Calculated properties

We ran r²SCAN+rVV10 on a film of Pb (001) on zabuyelite-structured Li2CO3 (001) (remark: this method failed a lab check: a work of adhesion's change between two substrates) and found that its work of separation is 0.27 J/m^2, its adhesion work (no more than twice the surface energy of the metal) is 0.27 J/m^2 and its equilibrium contact angle is 115 deg. When a film of Ta (110) on rock salt-structured ScN (001) is calculated with r²SCAN+rVV10 (remark: this method failed its lab check), the work of separation is 2.11 J/m^2, the adhesion work (no more than twice the surface energy of the metal) is 2.11 J/m^2 and the equilibrium contact angle is 105 deg. When the orthorhombic NiGe (101)/cubic Ir2P (111) interface is calculated with r²SCAN+rVV10, the work of separation is 3.14 J/m^2, the shortest film–substrate distance is 2.46 Å and the contact potential difference Φ(NiGe) − Φ(Ir2P) is -0.09 eV. We ran r²SCAN with HSE06 band edges on crystalline IrNi on top of ZrO2, with 7 O/nm² at the interface (remark: a learned potential made the glass; doubtful) and found that its Schottky barrier Φp is 2.263 eV. When the cubic PbTiO3 (110)/orthorhombic Sr3P4 (010) interface is calculated with r²SCAN+rVV10, the work of separation is 1.14 J/m^2 and the shortest film–substrate distance is 2.31 Å. We ran r²SCAN+rVV10 with HSE06 band edges on Tl(0001) on SiO2(001) (α-cristobalite structure) and found that its Schottky barrier Φn is 3.07 eV. When Fm-3m YN(100) on Pnma Sr3SiO(100) is calculated with r²SCAN+rVV10 with HSE06 band edges, the valence band offset ΔEv (positive if lower in Sr3SiO) is -1.38 eV and the conduction band offset ΔEc (positive if lower in Sr3SiO) is -1.00 eV. We ran DFT (r2SCAN) on Bi substituting for Si at the TiSi(101)/Si(001) interface (1.69×10¹⁴ per cm²) (remark: a nearly equal site gives another shift; an idealized interface; this method failed its lab check) and found that its electron Schottky barrier height is 0.13 eV and its p-type Schottky barrier height is 0.65 eV. When the cubic BaF2 (111)/cubic Ta (110) interface is calculated with r²SCAN+rVV10 (remark: this method missed its lab check), the static εzz of the film (z along the normal) is 7.41. We ran r²SCAN with HSE06 band edges on NiAl on CdZnTe2(001) (remark: this method failed a lab check: a barrier's change between two contacts on one III–V crystal; this method failed a lab check: a barrier's change between two nitrides or other such compounds on Si or Ge) and found that its Schottky barrier Φn is 0.68 eV and its Schottky barrier Φp is 0.79 eV. When Fm-3m Au(111) on C2/c Al2Ge2O7(11-1) is calculated with r²SCAN+rVV10 with HSE06 band edges (remark: this method failed a lab check: a barrier's change between two metals on one substrate), the Schottky barrier Φn is 1.72 eV and the Schottky barrier Φp is 3.94 eV. When the orthorhombic LaYO3 (001)/cubic ScNiSb (110) interface is calculated with r²SCAN+rVV10 with HSE06 band edges, the valence band offset ΔEv (positive if lower in ScNiSb) is -3.04 eV and the conduction band offset ΔEc (positive if lower in ScNiSb) is 2.95 eV. When a film of Nb (110) on HfO2 (−111) (baddeleyite type) is calculated with r²SCAN+rVV10 with HSE06 band edges, the Schottky barrier Φn is 1.66 eV. When the rhombohedral NaErS2 (10-14)/cubic BaS (100) interface is calculated with r²SCAN+rVV10, the work of separation is 0.44 J/m^2, the shortest film–substrate distance is 2.96 Å and the potential step due to the interface dipole is 0.78 eV. We ran r²SCAN+rVV10 on Fm-3m Rh(111) on Fm-3m K2O(111) and found that its shortest film–substrate distance is 3.12 Å and its potential step due to the interface dipole is 3.19 eV. We ran r²SCAN+rVV10 on Im-3m Ta(110) on R-3 Zn2SiO4(21-31) (remark: this method failed a lab check: work of separation) and found that its work of separation is 2.57 J/m^2. We ran r²SCAN+rVV10 on P42/n Zr3Ge(100) on Pbca PdS2(001) (remark: this method failed a lab check: work of separation) and found that its work of separation is 4.25 J/m^2. When a film of Au (001) on bixbyite-structured Y2O3 (110) is calculated with r²SCAN+rVV10 with HSE06 band edges, the Schottky barrier Φn is 3.31 eV. We ran HSE06 + SOC on Al0.25Ga0.75Sb/Al0.0625Ga0.9375Sb on Al0.25Ga0.75Sb(110) and found that its conduction band offset ΔEc (positive if lower in Al0.25Ga0.75Sb) is -0.169 eV, its valence band offset ΔEv (positive if lower in Al0.0625Ga0.9375Sb) is -0.092 eV, its calculated band gap Eg of Al0.25Ga0.75Sb is 0.867 eV and its calculated band gap Eg of Al0.0625Ga0.9375Sb is 0.606 eV. When Ti on top of Al2O3 is calculated with DFT (r2SCAN) (remark: a learned potential made the glass), the metal work function after separation from the dielectric is 3.601 eV and the unrelaxed W_sep is 3.920 J/m^2. We ran r²SCAN with HSE06 band edges on LaRu2 on diamond(001) (remark: this method failed its lab check) and found that its Schottky barrier Φn is 3.93 eV and its Schottky barrier Φp is 1.36 eV. We ran r²SCAN with HSE06 band edges on Pt2Si on Si(111), with segregated Te (remark: this method failed its lab check) and found that its Schottky barrier Φn is 0.30 eV and its Schottky barrier Φp is 0.82 eV. We ran DFT (r2SCAN) on a Ta0.9Sr0.1O2.35/GaAs gate stack (remark: a learned potential made the glass; this method failed its lab check) and found that its dielectric film density is 6.821 g/cm3 and its gate dielectric optical permittivity ε_opt is 3.843. We ran r²SCAN+rVV10 on the trigonal ZrTe2 (0001)/tetragonal Nb3Si (110) interface and found that its work of separation is 2.01 J/m^2, its shortest film–substrate distance is 2.72 Å and its contact potential difference Φ(ZrTe2) − Φ(Nb3Si) is 0.51 eV. When amorphous Al0.9Mg0.1O1.45 on GaN is calculated with dielectric-dependent PBE0 (remark: a learned potential made the glass), the calculated band-gap energy of the gate insulator is 7.085 eV. When the orthorhombic HfSi2 (021)/orthorhombic BaAg2 (011) interface is calculated with r²SCAN+rVV10, the work of separation is 1.52 J/m^2, the shortest film–substrate distance is 2.49 Å and the contact potential difference Φ(HfSi2) − Φ(BaAg2) is 2.51 eV. When the W (110) (Im-3m)/tetragonal InGaSb2 (100) [zincblende (110)] interface is calculated with r²SCAN+rVV10 (remark: this method failed a lab check: work of separation), the work of separation is 2.46 J/m^2. When the trigonal PtSe2 (0001)/cubic RbHgF3 (100) interface is calculated with r²SCAN+rVV10 with HSE06 band edges (remark: this method failed a lab check: a barrier's change between two metals on one substrate), the Schottky barrier Φn is 1.29 eV and the Schottky barrier Φp is 0.94 eV. We ran r²SCAN with hybrid band edges on a Ta0.6Al0.4O2.1/SiGe gate stack (remark: a learned potential made the glass; this method failed its lab check) and found that its electron injection barrier is 1.438 eV and its hole injection barrier is 4.049 eV. We ran r²SCAN+rVV10 with HSE06 band edges on I-42d CuInS2(110) on F-43m CuBr(110) (remark: not checked against measurements) and found that its valence band offset ΔEv (positive if lower in CuBr) is -0.03 eV and its conduction band offset ΔEc (positive if lower in CuBr) is -1.03 eV. When the rhombohedral Pd20Te7 (01-12)/orthorhombic YScO3 (001) interface is calculated with r²SCAN+rVV10 with HSE06 band edges (remark: this method failed a lab check: a barrier's change between two metals on one substrate), the Schottky barrier Φn is 3.79 eV and the Schottky barrier Φp is 2.51 eV. We ran r²SCAN+rVV10 on Fe(110) on MoN-ended MoN(11−20) (δ-MoN structure) and found that its work of separation is 3.89 J/m^2, its adhesion work (no more than twice the surface energy of the metal) is 3.89 J/m^2, its equilibrium contact angle is 68 deg and its equilibrium interface separation deq is 1.74 Å.